Computed values

| Compound | Space group | Method | Mean density of states in a window of roughly ±0.2 eV centred on E$_{F}$ [states/eV per atom] |
|---|---|---|---|
| PtCo3Ti2Si2 | Pm | GGA-PBEsol | 0.787 |